With r2SCAN+D3(BJ), we obtain for Al2PAs (R3m) a bulk modulus of 85 GPa.

With PET-MAD-S 1.6 (machine-learned potential), we obtain for NaAgClI (P4/mmm) a bulk modulus of 30 GPa.

With PET-OMat-S (machine-learned potential), we obtain for rhombohedral RuNi3 (R-3m) a bulk modulus of 218 GPa.

Calculations on ZrVCN (P4/mmm) with r2SCAN meta-GGA (remark: doubtful) yield a bulk modulus of 270 GPa.

With PET-OMat-S (machine-learned potential), we obtain for rhombohedral ordered In0.5Al0.5P0.5Sb0.5 (R3m) a bulk modulus of 53 GPa.

Calculations on rhombohedral Zr2Hf2C3N (R3m) with MACE-MPA-0 (machine-learned potential) yield a bulk modulus of 269 GPa.

Calculations on trigonal ordered Sn0.25Si0.75 (P3m1) (in the GeSi3 lattice) with GGA-PBE yield a bulk modulus of 113 GPa.

Calculations on trigonal ordered Cd0.5Zn0.5Se (P3m1) with GGA-PBEsol yield a bulk modulus of 57 GPa.

Calculations on hexagonal Bi2InAg (P-6m2) with MACE-MPA-0 (machine-learned potential) yield a bulk modulus of 44 GPa.

With PET-MAD-S 1.6 (machine-learned potential), we obtain for KAgSiF6 (F-43m) a bulk modulus of 51 GPa.

Calculations on monoclinic Al3Y5N8 (C2/m) with PET-OMat-S (machine-learned potential) yield a bulk modulus of 108 GPa.

Calculations on hexagonal Al3Zr10P3 (P-62m) with SevenNet-0 (machine-learned potential) yield a bulk modulus of 101 GPa.

With SevenNet-0 (machine-learned potential), we obtain for rutile hafnium dioxide (P42/mnm) a bulk modulus of 195 GPa. Experimentally, HfO2 (PbCl2 type, Pnma) has a bulk modulus of 340 GPa.

With rigid-ion Morse (force field), we obtain for Mg4Sn2SiGeO12 (R3) a bulk modulus of 206 GPa.

Calculations on tetragonal ordered CdS0.5Se0.5 (P-4m2) with GGA-PBE yield a bulk modulus of 49 GPa.

With r2SCAN+rVV10, we obtain for monoclinic ordered Hf0.5Zr0.25Ti0.25S2 (P2/m) a bulk modulus of 39 GPa.